First-principles data

Formula	System	Theory	Remark	Total spin population on the Be atoms [electrons]	Total spin population on the In atoms [electrons]	Total spin population on the O atoms [electrons]
bixbyite In2O3	beryllium on the indium site, q = 0, S = 1/2, 6-fold coordinated In site with a mean O–In distance of 2.19 Å, approximate C1 symmetry	DFT-HSE06	a lower, rearranged state exists	0.00	-0.02	1.03